| formula | symmetry | case | method | result | lab value |
|---|---|---|---|---|---|
| WTa2C2Si | I4mm | - | r2SCAN meta-GGA | crystal density 12.32 g/cm^3; average nearest-neighbor distance ⟨dNN⟩ 2.218 angstrom; length of lattice vector a 3.050 angstrom; c lattice constant 17.32 angstrom; mean distance d_avg of the 5 nearest atoms from the W site 2.178 angstrom | - |
| TaLaO4 | I41/a | - | HSE06 hybrid DFT | crystal density 7.533 g/cm^3; average nearest-neighbor distance ⟨dNN⟩ 1.974 angstrom; length of lattice vector a 5.402 angstrom; c lattice constant 11.60 angstrom; mean distance d_avg of the 4 nearest atoms from the Ta site 1.868 angstrom | - |
| Cd4STeSe2 | Pc | - | HSE06 hybrid DFT | crystal density 5.393 g/cm^3; average nearest-neighbor distance ⟨dNN⟩ 2.618 angstrom; length of lattice vector a 7.136 angstrom; lattice parameter b 7.572 angstrom; c lattice constant 11.29 angstrom; β (conventional cell) 129.2 ° | - |
| Bi4As2Se3O | Cm | - | r2SCAN meta-GGA | crystal density 7.466 g/cm^3; average nearest-neighbor distance ⟨dNN⟩ 2.517 angstrom; length of lattice vector a 11.18 angstrom; lattice parameter b 4.071 angstrom; c lattice constant 13.30 angstrom; β (conventional cell) 114.5 ° | - |
| CdZnAgTi | P4mm | - | r2SCAN meta-GGA | crystal density 8.167 g/cm^3; average nearest-neighbor distance ⟨dNN⟩ 2.780 angstrom; length of lattice vector a 2.914 angstrom; c lattice constant 7.984 angstrom; mean distance d_avg of the 12 nearest atoms from the Cd site 2.977 angstrom | - |
| CaMg5N4 | C2 | - | r2SCAN meta-GGA | crystal density 2.801 g/cm^3; average nearest-neighbor distance ⟨dNN⟩ 2.110 angstrom; length of lattice vector a 9.475 angstrom; lattice parameter b 5.587 angstrom; c lattice constant 6.019 angstrom; β (conventional cell) 125.9 ° | - |
| chalcopyrite BeSiN2 | I-42d | - | r2SCAN meta-GGA | crystal density 3.248 g/cm^3; average nearest-neighbor distance ⟨dNN⟩ 1.748 angstrom; length of lattice vector a 4.050 angstrom; c lattice constant 8.116 angstrom; mean distance d_avg of the 4 nearest atoms from the Be site 1.769 angstrom | BeSiN2 (wurtzite, P63mc): density 3.12 g/cm³ (pycnometric) |
| rock-salt GaN | Fm-3m | +2% uniaxial strain along [001] | r2SCAN meta-GGA | crystal density 7.321 g/cm^3; average nearest-neighbor distance ⟨dNN⟩ 2.099 angstrom; shortest center-to-vertex distance in the N coordination polyhedron 2.099 angstrom; longest N bond length in the first coordination shell 2.155 angstrom; average lateral strain -0.613 % | unstrained GaN (P63mc): density 6.15 g/cm³ (298 K) |